DFT results

compound & system & functional & remark & equilibrium charge state for E$_{F}$ = E$_{VBM}$ of a-InGaZnO$_{4}$ [e] & charge state of lowest formation energy at the conduction band minimum of amorphous InGaZnO$_{4}$ [e] \\
\hline
vacant O site near the boundary between non-crystalline SiO$_{2}$ and non-crystalline InGaZnO$_{4}$ & 1.2 Å into the amorphous InGaZnO4 from interface 2, at a site bonded to 3 In & HSE06 & one site in one model; shallow levels aren't counted; includes a wider rearrangement of the stack; a lower structure may be missing & 2 & 0.00 \\